Calculated properties

[PET-OMAD-S (machine-learned potential)] hexagonal MoWN2 in P-6m2, No. 187, P-6m2 ordering, 6% unlike pairs: energy relative to the P-6m2 order with 12% unlike pairs = 2.207 meV/atom
[DFT-PBE] lithium niobate-type TiFeO3, under biaxial strain of -0.5% in the (0001) plane: net moment = 0.0 μB per atom